DFT results

ordered Mg₀.₅Zn₀.₅Ag (P4/mmm) by DFT-r2SCAN -> resistivity times mean free path along worst axis 9.35 ×10⁻¹⁶ Ω m²
Y₂TaPd₉ (P4/mmm) by DFT-r2SCAN -> resistivity times mean free path along worst axis 41.7 ×10⁻¹⁶ Ω m²